Simulation summary

Calculations on trigonal Mo₂W₂Se₇Te (P3m1, No. 156) with PBE+D3(BJ) yield a calculated minimum direct energy gap of 0.948 eV.